First-principles data

At the DFT (PBEsol) level, tetragonal CsRbCd2P2 (P4mm) shows a stiffness matrix element C13 of 13.23 GPa, a stiffness matrix element C33 of 26.65 GPa, a stiffness matrix element C44 of 11.05 GPa, a VRH Poisson's ratio of 0.233, a polycrystalline longitudinal sound velocity of 2.997 km s⁻¹ and a v_t (polycrystal) of 1.769 km s⁻¹.